DFT results

DFT (r2SCAN) predicts that monoclinic Hf2RhGe2 (C2/m, no. 12) has a R at λ = 450 nm of 48 %, a R at λ = 550 nm of 53 %, a R at λ = 633 nm of 49 % and a R at λ = 650 nm of 49 %. DFT (r2SCAN) predicts that tetragonal Hf2TiNi2 (P4/mbm, no. 127) has a R at λ = 450 nm of 45 %, a R at λ = 550 nm of 55 %, a R at λ = 633 nm of 57 % and a R at λ = 650 nm of 57 %.